First-principles data

DFT-r2SCAN gives tetragonal SnIrRhLaP in P4/nmm a mean Bader basin volume V<sub>Bader</sub> of La of 21.0 Å³, a mean Bader basin volume V<sub>Bader</sub> of Rh of 18.1 Å³, a mean Bader basin volume V<sub>Bader</sub> of Ir of 23.2 Å³, a mean Bader basin volume V<sub>Bader</sub> of Sn of 19.4 Å³ and a mean Bader basin volume V<sub>Bader</sub> of P of 16.4 Å³. DFT-r2SCAN gives Ta2Nb3Ru in Cmmm an interband part of Im ε(ω) at a photon energy of 3 eV of 20 and an interband part of Im ε(ω) at a photon energy of 5 eV of 16. DFT-r2SCAN predicts that NaGa2VO6 in C2/c has a volume per atom of 13.2 Å³/atom. DFT-r2SCAN gives monoclinic CrCuKSe<sub>2</sub>S in P2<sub>1</sub>/m a magnetic moment on the copper atom of -0.12 μ_B, a magnetic moment on the chromium atom of 2.72 μ_B and a magnetic moment on the sulfur atom of -0.12 μ_B.